HISS predicts that interstitial H near the interface of amorphous HfO2 on amorphous InGaZnO4 (6.8 Å into the amorphous InGaZnO4 from interface 1, bonded to 1 O at charge +1, bonded to 1 O at charge -1) (remark: one site in one model; one charge is only metastable; the glass itself may hold the carrier; the H stays a proton, with its electrons on the stack's own atoms; the same calculation in HSE06 missed its lab check) has a (+1/-1) charge transition level above the a-InGaZnO₄ VBM of 3.96 eV.

r²SCAN gives a Re dopant on a Hf site in monoclinic hafnium oxide (net spin 2 μB at charge -1 and 3 μB at charge -2) (remark: a lower electronic state was found; one charge is never the lowest (negative U); the spin is unsure; one vibration describes it poorly; from an extrapolated curve; such barriers missed their lab check, and real ones can be far lower) an Eb (Marcus), electron capture, q = -1 of 0.47 eV.

RPBE ΔSCF on r2SCAN+rVV10 geometries gives a Hf atom (bonded to 4 I, and to O and 2 Ir of the surface) of intact adsorbed HfI4 on Ir(111) surface with a 1/4 ML (2×2) oxygen overlayer in fcc hollow sites (coverage 0.98 per nm²) (remark: its lab check passed, but had no case like this; partly dissociated, with a bond stretched by over 18%; its calibration, in a metal, may not carry over; at best metastable, as a reacted form is lower; a bond of the surface opens; less sure for a transition metal in a compound) a Hf 4f7/2 core-level binding energy (CLBE, Fermi-level reference, aligned to one measured peak) of 14.99 eV.

r²SCAN gives an O atom (neighbours Zn at 1.88 Å (which has 4 O), Zn at 1.90 Å (4 O), Zn at 1.95 Å (4 O); 2.34 Å from the defect) at interstitial H (charge -1; as H on metal; nearest metals Ga at 1.6 Å, Zn at 2.0 Å, In at 2.7 Å, Zn at 3.0 Å and Zn at 3.3 Å) in a-In–Ga–Zn–O with cation ratio In:Ga:Zn = 4:2:3 (remark: not checked against measurements; a learned potential made the glass; usually not the lowest form at this charge; without the cell's charged background, about 0.2 eV higher per unit of positive charge; with the core hole its sign may differ) an initial-state oxygen 1s core-electron binding energy minus its mean value in the film without defects of -0.08 eV and an initial-state O 1s core-level binding energy shift relative to the same atom in the defect-free structure of -1.49 eV.

vdW-DF2 predicts that SiH₂ adsorbate on the clean (110) surface of molybdenum (coverage 0.89 per nm², intact) (remark: the same calculation in r2SCAN+rVV10 missed its lab check; at best metastable, as a reacted form is lower in r2SCAN+rVV10) has an adsorption energy (negative if bound) of -3.33 eV.

ωB97M-V//r2SCAN+rVV10 gives HCl on alpha-Al₂O₃(0001) bearing 5.1 singly coordinated OH and 5.1 bridging OH per nm² (coverage 0.73 per nm², reacted: split into Cl (unbound) and H (on O), 1 Cl-H bond opened) (remark: not checked against measurements; other products may be lower) an energy of reactive adsorption from the gas phase, negative for exothermic adsorption of -1.06 eV.

PBEsol on rescaled r2SCAN geometries gives a freestanding 0.72-nm-thick (100)-oriented thin film of Cu (copper) (Fm3̄m, No. 225) (4 atomic layers, with 7.8 Cl atoms/nm² adsorbed in an ordered layer on the top face) (remark: not checked against measurements) an adsorption energy per Cl atom relative to ½ Cl₂ (negative = bound, no ZPE) of -2.11 eV.

r²SCAN gives an O atom (bonded to 2 In and 2 Zn; 2.82 Å from the defect) at an O vacancy (charge 0; the missing O was bonded to 1 Ga and 3 Zn; nearest metals Ga at 1.6 Å, Zn at 1.7 Å, Zn at 2.5 Å, Zn at 2.6 Å and Zn at 3.7 Å) in InGaZnO₄ (amorphous, low density, 5.24 g/cm³) (remark: not checked against measurements; a learned potential made the glass; with the core hole its sign may differ) an initial-state oxygen 1s core-electron binding energy minus its mean value in the film without defects of 0.33 eV and an initial-state O 1s core-level binding energy shift relative to the same atom in the defect-free structure of 0.15 eV.